{"formula": "Ni1 O6 Os1 Rb2", "sg": "#164", "xc": "HSE", "calculated direct band gap [eV]": 1.91, "calculated band gap including spin-orbit coupling [eV]": 1.84}
{"formula": "Ce1 La1 O4 Rb2", "sg": "#10", "xc": "HSE", "calculated energy gap [eV]": 2.5}
{"formula": "Ca2Ni2Si", "sg": "Fdd2", "xc": "r²SCAN", "absolute value of eQV_zz/h at the nickel nucleus [MHz]": 14.0, "highest Ni NQR frequency [MHz]": 7.73, "electric field gradient Vzz at Si [×10²¹ V/m²]": -2.34, "ηQ(Si)": 0.98}
{"formula": "C2 Sc1 Ta1", "sg": "#166", "xc": "r²SCAN", "3d-projected local density of states at the Fermi level per eV per scandium atom": 0.084, "5d-projected local density of states at the Fermi level per eV per tantalum atom": 0.10, "2p-projected local density of states at the Fermi level per eV per carbon atom": 0.14}
{"formula": "Ga3 Mg13", "sg": "#38", "xc": "r²SCAN", "ε″ (interband, 3 eV)": 4.6, "ε″ (interband, 5 eV)": 0.94}
{"formula": "SbTe3", "sg": "C2/m", "xc": "r²SCAN+rVV10", "enthalpy of formation [eV atom⁻¹]": 0.0}
{"formula": "Gd(NO₃)₃·6H₂O", "sg": "#2", "xc": "r²SCAN+rVV10", "mean Bader charge on nitrogen atoms [e]": 0.89, "mean Bader charge on hydrogen atoms [e]": 0.64, "mean Bader charge on gadolinium atoms [e]": 2.30, "mean Bader charge on oxygen atoms [e]": -0.84}
{"formula": "C₁₀H₁₁BrO₂", "sg": "#4", "xc": "r²SCAN+rVV10 shifted to the HSE06 gap", "long-wavelength refractive index": 1.74, "electronic dielectric constant": 3.03, "real refractive index (589 nm)": 1.78, "zero-frequency electronic birefringence Δn(0)": 0.249, "Δn at 589 nm": 0.289, "reciprocal dispersive power": 28}
{"formula": "Cl5 Hg1 Mo1", "sg": "#2", "xc": "r²SCAN+U+rVV10", "effective density of states in the valence band at 300 K [cm⁻³]": 1.1e+20, "E(VB) − E(VB−1) in the spin channel of the valence-band maximum [eV]": 0.09, "absolute energy difference between the majority- and minority-spin VBMs [eV]": 0.03}
{"formula": "Ag6 Ca5 Mg1", "sg": "#71", "xc": "r²SCAN", "bare conduction-electron plasma energy Ep [eV]": 4.74, "smallest principal value of unscreened ħω_p [eV]": 4.22, "energy of the lowest plasmon mode [eV]": 10.14, "localized surface plasmon resonance quality factor −ε1/ε2 at 633 nm": 1.8, "total solar absorptance of an opaque surface [%]": 24, "fraction of daylight transmitted by a 10-nm-thick film [%]": 49}
{"formula": "Mg17 Rh1 Zn11", "sg": "#8", "xc": "r²SCAN", "enthalpy of formation [eV atom⁻¹]": -0.1}
{"formula": "Ca3 Ir1 O6 Sr1", "sg": "#5", "xc": "r²SCAN", "Bader volume averaged over Sr sites [Å3]": 15.7, "Bader volume averaged over Ca sites [Å3]": 11.9, "Bader volume averaged over Ir sites [Å3]": 11.7, "Bader volume averaged over O sites [Å3]": 13.8}